Computed values

r2SCAN meta-GGA run on K2ClBr [#166], -0.5% biaxial strain in the (0001) plane finished: average electron effective mass = 0.42 m0
GFN1-xTB (tight binding) run on MoSSe [P-6m2], +2% uniaxial strain along [11-20] (remark: doubtful: it relaxed to a cell whose proportions differ from the given one's by over 8%) finished: average electron effective mass = 0.81 m0